First-principles data

Br atom transfer from adsorbed SiBrN(CH3)2 to the Si-terminated C54-TiSi2(111) surface, leaving SiN(CH3)2* was studied in RPBE//rev-vdW-DF2 (remark: not checked against measurements), where its reaction energy (each species adsorbed separately) equals 0.20 eV.
Within r²SCAN on r²SCAN+rVV10 geometries, a free-standing (001) film of 6 cation layers cut from polar orthorhombic (Pca21) ZrO2 (polar axis c, with 1 × (O replaced by 2 F) on each face per 27 Å² cell, faces named by its polarization as cut) (remark: not checked against measurements) is found to have an energy of the crystal that it was cut from relative to the bulk monoclinic (P21/c) phase of 50.0 meV per cation.
Within r²SCAN+rVV10, the reaction Hf-O + HF → Hf-F + H-O of one molecule with one Hf-O bond in amorphous HfO2 (at one 2.01 Å bond picked as typical, with the attacked Hf bonded to 5 O, and the leaving O to 3 Hf at angles of 104° and 137° to the bond) (remark: this method missed its lab check on reaction energies; a learned potential made the glass; other bonds change too; the search is unsure in glasses with a metal; the molecule splits at another bond first; the attacked bond doesn't fully break) is found to have a free energy of reaction (each gas at 1 bar, 25 °C) of 0.30 eV, a free energy of reaction (each gas at 1 bar, 400 °C) of 0.90 eV and a free energy of reaction (each gas at 1 bar, 900 °C) of 1.67 eV.
Mo (r2SCAN lattice parameters and atomic positions) was studied in r²SCAN with spin–orbit coupling + Boltzmann transport with a constant relaxation time (remark: the same calculation in r2SCAN missed its lab check on Hall coefficients for a constant mean free path; the mean Hall coefficient's sign depends on the scattering that is assumed), where its ordinary weak-field Hall coefficient at 295 K (negative if electron-like) equals 0.976 ×10⁻¹⁰ m³/C.
The band of the N-C stretch of CH3 bonded to N (mixed with the rock of CH3 bonded to C; the lower in wavenumber of 2 such; 2 modes per cell) at the reacting site after the step Hf(NEtMe)4 → Hf(NEtMe)3* + NEtMe* on bare Si(100), with buckled dimers (p(2×2)) (1.2 nm² cell) was studied in DFT-PBEsol (remark: the product may have lower forms), where its mean length of the stretching bonds equals 1.461 Å.
the gas-phase reaction Sc(OEt)3 → Sc(OH)(OEt)2 + C2H4 was studied in PBE0-D3(BJ) (remark: not checked against measurements), where its reaction enthalpy at 298 K equals 74.4 kJ/mol and its reaction entropy at 298 K and 1 bar equals 161 J/(mol K).
Within DFT-HSE06, a cobalt-on-aluminum substitution in corundum (Al2O3) (remark: this method missed its lab check) is found to have a highest stable charge of 1 e and a lowest stable charge of -2 e.
Within ωB97M-V//ωB97X-D3(BJ), loss of F⁻ from gaseous NbF2Cl2⁻ to give NbFCl2 (remark: not checked against measurements; a ground state's spin is unsure) is found to have a dissociation energy at 0 K of 4.19 eV.